Calculated properties

Co3CuNi2 in P3m1, on the lattice of Co3PtNi2 | DFT-PBEsol | magnetic moment per atom 1.04 μ_B/atom
hexagonal Pd<sub>2</sub>Cu<sub>3</sub>In<sub>3</sub> in P-62m | DFT-HSE06 | calculated E<sub>gap</sub> 0.00 eV
tetragonal BeCdSnGeP<sub>4</sub> in I-4 | DFT-HSE06 | volume 21.2 Å³/atom
tetragonal UPt<sub>2</sub>In in I4/mmm, +1% biaxial strain in the (001) plane | HISS | electronic density of states near the Fermi level (within about 0.4 eV) 0.448 states/eV per atom | maximum local spin moment 1.929 μ_B
tetragonal Lu<sub>2</sub>SbO<sub>2</sub> in I4/mmm | DFT-HSE06 | electronic density of states near the Fermi level (within about 0.2 eV) 0.094 states/eV per atom
hexagonal RbSrSb in P6<sub>3</sub>/mmc | DFT-PBEsol | compression modulus 26 GPa
orthorhombic Y<sub>2</sub>LuZn<sub>6</sub>Al<sub>6</sub> in Fmmm | PET-OMat-S (machine-learned potential) | lowest zone-center optical phonon frequency (negative if imaginary) 53.81 1/cm
tetragonal Pt<sub>2</sub>Zr<sub>2</sub>O in P4/mmm | SevenNet-0 (machine-learned potential) (remark: without LO-TO splitting) | highest-frequency Γ mode without LO–TO splitting 503 1/cm
tetragonal UAsSe in I4/mmm | N12-SX | calculated E<sub>gap</sub> 0.00 eV; vs measured: UAsSe (PbFCl type, P4/nmm): band gap 0 eV (metallic, no gap)
triclinic C<sub>14</sub>H<sub>14</sub>N<sub>4</sub>O<sub>4</sub> in P-1, +3% biaxial strain in the (001) plane | r2SCAN+D3(BJ) | distance from nitrogen to the furthest atom in its first coordination sphere 1.415 Å | out-of-plane strain ε<sub>⊥</sub> for the (001) orientation -3.589 %
CaFe2C2 in I4/mmm | PET-OMat-S (machine-learned potential) | lowest zone-center optical phonon frequency (negative if imaginary) 117.2 1/cm
inverse Heusler Fe2CoSi in F-43m, +2% biaxial strain in the (001) plane | DFT-PBEsol | M<sub>orb</sub> for the most magnetic atomic species 0.033 μ_B | E<sub>strain</sub> 6.611 meV/atom | average in-plane stress (tensile positive) 5.223 GPa
trigonal Ta<sub>3</sub>TiC<sub>2</sub>Pb<sub>2</sub> in P3m1, on the lattice of Ta3TiC2Ge2 | DFT-PBEsol | electronic density of states near the Fermi level (within about 0.2 eV) 0.342 states/eV per atom | Hill shear modulus 139.7 GPa | isotropic Young's modulus in the Voigt–Reuss–Hill (VRH) scheme 365.6 GPa | second-order elastic constant C<sub>11</sub> 445.6 GPa | second-order elastic constant C<sub>12</sub> 223.1 GPa | second-order elastic constant C<sub>13</sub> 259.8 GPa
tetragonal Cs<sub>3</sub>InF<sub>6</sub> in I4/mmm | DD-RSH-CAM | strong optical absorption onset E<sub>onset</sub> at 10 μm⁻¹ 11.46 eV | optical reflectivity at a wavelength of 589 nm 2.577 % | refractive index n (λ = 589 nm) 1.382 | absorption index k at 589 nm 0.000 | refractive index n (λ = 193 nm) 1.426 | absorption index k at 193 nm 0.000
Ga7P5As2 in I-4m2 | MACE-MPA-0+D3(BJ) (machine-learned potential) | lowest zone-center optical phonon frequency (negative if imaginary) 53.14 1/cm
orthorhombic Ru<sub>2</sub>NiSn<sub>3</sub> in Cmmm | DFT-r2SCAN | electronic density of states near the Fermi level (within about 0.2 eV) 0.536 states/eV per atom | Hill shear modulus 74.44 GPa | isotropic Young's modulus in the Voigt–Reuss–Hill (VRH) scheme 191.3 GPa | Poisson's ratio (Hill) 0.285 | v<sub>L</sub> (polycrystal) 5.207 km/s | transverse sound velocity v<sub>t</sub> of the polycrystalline aggregate 2.856 km/s
CsCuF6 in R-3 | DFT-HSE06 | calculated minimum direct energy gap 2.965 eV
cubic Cr<sub>2</sub>AuSe<sub>4</sub> in Fd-3m, spins up-up-down-down | DFT (LDA) | maximum local spin moment 2.478 μ_B | ΔE relative to the FM-initialised state 99.52 meV per Cr atom
SnMn2YSi in I4mm, no. 107, +2% uniaxial deformation along [110] | DFT-PBEsol | electronic density of states near the Fermi level (within about 0.4 eV) 0.574 states/eV per atom | maximum local spin moment 2.167 μ_B | E<sub>strain</sub> 3.760 meV/atom | tension-positive uniaxial stress 3.509 GPa
Li3N in P6/mmm, -2.4% biaxial strain in the (0001) plane | PBE0 | calculated minimum direct energy gap 2.941 eV
monoclinic Mg<sub>2</sub>AgAu<sub>3</sub>Cu<sub>10</sub> in Cm | DFT-r2SCAN | ρ 10.11 g cm⁻³ | nearest-neighbor distance averaged over all atoms 2.524 Å | length of lattice vector a 10.57 Å | unit cell dimension b 8.104 Å | cell length c 5.504 Å | lattice angle β of the conventional cell 105.6 °
tetragonal HgI (dimercury diiodide) in I4/mmm | DFT (LDA) (remark: doubtful) | harmonic average of the effective mass of holes over crystal directions 0.505 m_0
trigonal InAl<sub>2</sub>P<sub>2</sub>As in P3m1 | DFT-PBEsol | E<sub>form</sub> -0.38 eV per atom
tetragonal TaAgGa<sub>2</sub> in P4/mmm, on the lattice of TaCuGa2 | TM | electronic density of states near the Fermi level (within about 0.2 eV) 0.228 states/eV per atom | average band velocity magnitude at E<sub>F</sub> 7.579 10⁵ m/s